Simulation summary

HISS+SOC predicts that Ti2PtSiGe in I4/m (remark: doubtful: it includes the strain energy of another functional's geometry) has an energy relative to the Pmc21 order of 9.944 meV/atom.

PBEsol gives MgCdTe2 in Pmn2_1 an energy relative to the Pmc21 order of -0.744 meV/atom.

r2SCAN gives ZnMgSe2 in Cm (Pm-ordered) an energy relative to the Pmc21 order of 5.273 meV/atom.